Simulation summary

Within QSGW with the vertex, CuMg2GaSe4 [#121] is found to have an E_g^dir (QSGW + vertex) of 2.70 eV.

Within QSGW with the vertex, Cu2In2TeS3 [#5] is found to have an E_g^dir (QSGW + vertex) of 1.20 eV.